DFT results

a triclinic V₃SnPb₂CaTlO₁₂(001) slab [#2] was studied in r²SCAN, where its specific surface energy equals 0.34 J m-2.

Within HSE06, γ-Si3N4 [Fd-3m] is found to have a theoretical energy gap of 4.79 eV. As measured, Si3N4 (Fd-3m) has a band gap of 4.8 eV (c (cubic)).